Calculated properties

the aqueous cleavage of the Cd-S bond of Cd(OH)(H2O)2-SH (a cluster model of CdS) by acid hydrolysis with H3O⁺, 3 further explicit waters, etchant at 1 mol/L, hydrolysis by r²SCAN-D4/SMD//B3LYP-D4 (remark: this method missed its lab check; includes the metal's uptake of water; the metal may hold too few waters) => reactant-complex free energy at 25 °C, referenced to the free reactants -48.6 kJ mol⁻¹, Gibbs energy of the transition state relative to the separated reactants (2 Cd-O bonds form and Cd-S breaks, 25 °C) 3.6 kJ/mol, G(product complex) − G(separated reactants) at 25 °C -9.3 kJ mol⁻¹
InAl3P4 (space group P-43m, no. 215), Fe incorporated on the In sublattice, ordered alloy by HSE (remark: this method missed its lab check on levels) => emission FWHM at 300 K for electron capture in charge state 0 0.23 eV
the reaction CH2CC* → CHCC* + H* on Al-terminated NiAl(100) by RPBE//rev-vdW-DF2 => intrinsic activation energy of the surface step, from the adsorbed reactant 1.38 eV
isolated Sn atom adsorbed at the B-type ledge of Au(111) (triangular microfacet geometry) by RPBE (remark: the same calculation in r2SCAN+rVV10 missed its lab check on metal adatoms) => adsorption energy of the adatom attached to the step from the lower terrace, free-atom reference (negative = bound) -3.438 eV
single Mo adatom on a coherently strained Co bilayer on a substrate of Rh(111) by r²SCAN+rVV10 (remark: this method missed its lab check on metal adatoms; it's partly embedded in the top layer; functionals disagree on its spin; the added element's arrangement is assumed) => adsorption energy referenced to the isolated gas-phase atom (negative if bound) -3.814 eV
amorphous 10:1:1 indium-gallium-zinc oxide, O atom (bonded to 3 In; 3.56 Å from the defect) at interstitial H (charge -1; as H on metal; nearest metals Zn at 1.9 Å, Ga at 2.0 Å, In at 2.1 Å, In at 3.1 Å and In at 3.1 Å) by r²SCAN (remark: not checked against measurements; a learned potential made the glass; usually not the lowest form at this charge; without the cell's charged background, about 0.2 eV higher per unit of positive charge; with the core hole its sign may differ) => initial-state O 1s core-level binding energy shift relative to the O average in the defect-free film -0.11 eV, defect-induced initial-state shift in the O 1s binding energy of the same atom -0.17 eV
zinc-blende gallium arsenide (space group F-43m, no. 216), pair made of N incorporated on the As sublattice and Se incorporated on the As sublattice, charge 0, spin 1/2, about Cs symmetry, nucleus: As with 4 Ga at 2.44 to 2.50 Å, 2.5 Å from the atom with the most spin, mean of 2 alike by PBEsol on HSE06 geometries (remark: this charge is never the stable one; the cell is far too small for this state; rough, as it's sensitive to the k-mesh; the isotropic part lacks core polarization; in a test radical the isotropic part was over 25% off the all-electron value) => A_iso(⁷⁵As) 134 MHz, ⁷⁵As anisotropic HFCC (A∥ − A_iso)/2 4.77 MHz
wurtzite AlN (space group P63mc), Hf on Al's site next to Si on Al's site, charge +1, spin 1/2, about C1 symmetry, nucleus: N with 1 Si at 1.73 Å, 2 Al at 1.92 to 1.94 Å and 1 Hf at 2.13 Å, 2.13 Å from the atom with the most spin by r²SCAN on HSE06 geometries (remark: sensitive to the k-mesh) => C_Q(¹⁴N) -1.08 MHz, net spin within the atom's Voronoi cell 0.062 electrons
In-Zn-O in the amorphous phase (In:Zn at. ratio 1:5), Zn atom (with a share of the trapped electrons; neighbours O at 1.95, 1.95 and 2.25 Å; nearest metal Zn at 2.35 Å; 2.14 Å from the defect) at an O vacancy holding one H (charge -1; as H on metal; the missing O was bonded to 1 In and 3 Zn; nearest metals Zn at 1.9 Å, Zn at 2.0 Å, Zn at 2.1 Å, In at 2.6 Å and Zn at 3.1 Å) by LAK ΔSCF on r²SCAN geometries (remark: not checked against measurements; a learned potential made the glass; metals trap two of the electrons, and in HSE06 such forms are almost never as stable as charge +1; without the cell's charged background, about 0.2 eV higher per unit of positive charge) => ΔBE(Zn 2p) relative to the Zn mean in the defect-free film 0.24 eV
zinc-blende InP (space group F-43m), P on In's site next to P on In's site, in its lowest form at each charge by HSE => trap level E_t − E_v (2-/0) 1.29 eV, pressure derivative of the (0/-2) level position above the valence-band maximum 43 meV/GPa, ∂(E_CBM − ε(0/-2))/∂P 45 meV/GPa
initially bare Si(111), with adatoms and rest atoms (2×2), after adsorbing 10.4 Br per nm², 1.53 nm² cell by rev-vdW-DF2//r²SCAN+rVV10 (remark: a rebuilt layer, which a real surface needn't reach; r2SCAN+rVV10 missed its lab check on level shifts) => E_vac(modified) − E_vac(unmodified), each relative to the potential deep in the slab 0.76 eV
elementary step Ru(C6H6)(chd)(ads) → Ru(cyclo[CCHCHCHCHCH])(chd)(ads) + H(ads) on CO-precovered Ru(0001) (7.5 CO per nm²), 1.59 nm² cell, chd: 1,3-cyclohexadiene by harmonic transition-state theory on optB88-vdW//rev-vdW-DF2 (remark: the same calculation in rev-vdW-DF2 missed its lab check on clean surfaces' barriers; any barrier to entering the layer is left out) => log10 of the probability of reaction per impinging gas molecule at 300 °C, provided the layer does not block it 0.0